| formula | system | theory | remark | reorganization energy in charge state -2, from the optimized geometry of charge state -3 [eV] |
|---|---|---|---|---|
| m-hafnium oxide | hafnium vacancy defect (Vac_Hf), μ_tot(q = -2) = 0 μB, μ_tot(q = -3) = 1 μB, q = -2 in a metastable atomic configuration | r2SCAN | one charge is never the lowest (negative U); from an extrapolated curve; such values missed their lab check | 2.37 |